Calculated properties

According to r²SCAN, an O atom (bonded to 2 In and 2 Zn; 3.68 Å from the defect) at an O vacancy holding one H (charge +1; as H on metal; the missing O was bonded to 3 In and 1 Zn; nearest metals Zn at 1.8 Å, In at 2.2 Å, In at 2.3 Å, In at 2.5 Å and Zn at 3.0 Å) in amorphous InGaZnO4 (remark: such values missed their lab check; a learned potential made the glass) has a nuclear quadrupole coupling constant C_Q of ¹⁷O of -2.98 MHz and an asymmetry ηQ of the quadrupole coupling tensor of 0.76.